DFT results

Calculations on calcium gallium sulfide (CaGa2S4) [Cccm] with r²SCAN yield a density of 3.29 g/cm³, an energy above competing phases of 18 meV/atom and a cohesive energy of 4.10 eV/atom.
Calculations on the LaWBO6(100) surface [P2_1] with band alignment in G0W0 (on r²SCAN's bands) yield an ionisation energy by G0W0 of 9.64 eV and an electron affinity by G0W0 of 3.32 eV.
With PBEsol, we obtain for AlTi7N8 [Fm-3m] a volume of 9.2 Å³ per atom.
With RPBE, we obtain for the (102) surface of CuPN2 [I-42d] an adsorption energy of O by RPBE of -0.50 eV, an adsorption energy of CO by RPBE of -0.98 eV and an adsorption energy of O less that of CO by RPBE of 0.48 eV.
Calculations on the CaPtZn(021) surface [Cmcm] with r²SCAN yield a surface energy of 1.01 J/m².
Calculations on Y24Cu7RuO48 [P1] with r²SCAN+U yield a formation energy of -3.13 eV per atom.
With r²SCAN+rVV10, we obtain for pyrite-type magnesium ditelluride [Pa-3] a formation energy of -0.72 eV per atom.
Calculations on the ordered SrZr0.75Ti0.25O3(011) surface [P2_1] with r²SCAN yield a surface energy of 1.29 J/m².